Computed values

inward N diffusion at Mo(111), 5.8 N/nm² (3/cell), weakest-bound adatom, surface → subsurface (≤ 2.15 Å deep), most stable site of each, rest on the surface | rev-vdW-DF2 + harmonic transition-state theory (remark: not checked against measurements) | log₁₀[k(200 °C)/s⁻¹] -14.5 | log₁₀[k(300 °C)/s⁻¹] -9.7 | log₁₀[k(400 °C)/s⁻¹] -6.4
non-crystalline SiO2 with 1 mol of OH per 6 mol of Si (simulation cell Si36O75H6), reaction Si-O + CH3OH → Si-OCH3 + H-O of one molecule with one Si-O bond, one bond chosen for product stability, 1.61 Å long, coordination 4 O at the attacked Si and 2 Si at the leaving O, angle at that O 141° | transition-state theory on r2SCAN+rVV10 (remark: not checked against measurements; the glass is a bond-switching model; may be several orders of magnitude too high; no tunnelling or back reaction) | log10 of the first-order rate constant in s⁻¹ at 25 °C for a molecule adjacent to the bond 0.5 | log₁₀ of the pseudo-first-order rate constant per bond in s⁻¹, in equilibrium with gas at 1 bar and 25 °C -4.5